compound & system & functional & remark & adsorbate binding energy E$_b$ (more negative = stronger binding) [eV] \\
\hline
HBr on CH$_3$-passivated amorphous SiO$_2$ with 4.1 Si-bound CH$_3$ groups per square nanometre & coverage 0.69 per nm², intact & rev-vdW-DF2//r2SCAN+rVV10 & not checked against measurements; one small patch, and a learned potential made the glass & -0.35 \\